Simulation summary

| Formula | Space group | Case | Theory | Remark | Result |
|---|---|---|---|---|---|
| Ca1 Hf1 Mg14 | P4/mmm, #123 | V_Mg^{0} (site 5 of 5), 32-atom supercell, referenced to the pure elements | r2SCAN meta-GGA | - | formation energy 1.10 eV |
| Al6 Co5 Ir1(010) slab | Cmmm, #65 | 6.1 Å thick film | HISS | doubtful: it includes the strain energy of another functional's geometry | surface energy 2.70 J/m² |
| Al1 Ga2 In4 P7 | R3m, #160 | Mg_In (site 3 of 4), 1 out of 12 | r2SCAN+rVV10 | - | computed widest gap near the Fermi level 0.986 eV; computed gap between filled and empty levels 0.000 eV |
| Ca4 F5 H3 | P-43m, #215 | - | r2SCAN0 | - | onset of strong absorption (10 per μm) 7.743 eV; reflectance at 589 nm 4.480 %; refractive index at 589 nm 1.537; extinction coefficient at 589 nm 0.000; refractive index at 193 nm 1.728; extinction coefficient at 193 nm 0.000 |
| Ba5Ag3 | P63/mcm | Ca substituting for Ba (14-fold site), 1 in 20 | AM05 | doubtful: it includes the strain energy of another functional's geometry | substitution energy -0.03 eV |
| Ga1 In6 N7 | I-4m2, #119 | - | PET-MAD-S 1.6 (machine-learned potential) | - | shear modulus (Hill average) 58.78 GPa; Young's modulus (Hill average) 155.2 GPa; elastic constant C11 244.6 GPa; elastic constant C12 61.65 GPa; elastic constant C13 123.0 GPa; elastic constant C33 190.3 GPa |
| Co2 Nb1 Sb2 Sc1(110) slab | Pmn2_1, #31 | 11.3 Å thick film | r2SCAN+rVV10 | - | ionization potential 3.97 eV |
| S4 Se2 Ta1 W2 | Cm, #8 | atomically thin sheet, 1 layer thick | r2SCAN+D3(BJ) | doubtful | work function 5.48 eV |
| Mo3 Ta1 W1 | I4mm, #107 | - | r2SCAN meta-GGA | - | lattice constant a 3.175 Å; lattice constant c 15.96 Å |
| Cu3Al5 | C2/m | (100) surface, 13.9 Å film | r2SCAN meta-GGA | - | work function 4.52 eV |
| N5 Sc4 Y1 | I4/m, #87 | - | GGA-PBEsol | - | lowest optical phonon at the zone centre (negative if imaginary) 200.7 cm⁻¹ |
| Mo1 Nb1 Ta1 W1 | Cmm2, #35 | Ta_W^{0}, cell size N_atoms = 36 | optB88-vdW | doubtful | density of states within about 0.4 eV of the Fermi level 0.722 states/eV per atom |